formula; space group; system; theory; result; measured
AsS₃Sc; P2₁/m, monoclinic; -; r2SCAN+rVV10; cell volume per atom 22 A^3/atom; -
KP₃; P1, triclinic; temperature: 300; Boltzmann equation in r2SCAN; average phonon broadening relative to mode frequency at 300 K from the BTE with the r2SCAN functional 14.46 %; -
Rb₂SSeTe; Cc, monoclinic; -; r2SCAN+rVV10; "shear modulus of elasticity 12 GPa; E 29 GPa"; -
ditantalum boride (Ta₂B); I4/mcm, tetragonal; -; r2SCAN; "ρ_calc 15.20 g/cm³; energy above the convex hull of competing phases 33 meV atom⁻¹; atomization energy per atom 7.95 eV per atom; total density of states (TDOS) at E_F 0.44 per eV per atom"; density 15.2 g/cm³ (tetragonal)